Computed values

chalcopyrite LiAlTe2, carriers: holes | PBEsol, with HSE06's band energies | ρ_acoustic/ρ_total for holes, to the nearest 5%: 0.0 % | HSE06 valence-band density-of-states mass: 0.57 m_e
NaScS2 [R-3m], carriers: holes | PBEsol, with HSE06's band energies | ρ_acoustic/ρ_total for holes, to the nearest 5%: 0.0 % | HSE06 valence-band density-of-states mass: 0.98 m_e